| compound | system | theory | density [g/cm³] | effective polar phonon frequency [cm-1] |
|---|---|---|---|---|
| vacancy-compensated N-doped Hf0.5Zr0.5O2 (monoclinic, P21/c) with 3.12% N on anion sites and 1.56% vacancies on O sites | epitaxially strained to the (001) plane of the polar phase at 0% biaxial strain, in its own lowest-energy orientation, single Hf16Zr16O61N2 SQS | r2SCAN+rVV10 | 7.996 | 352 |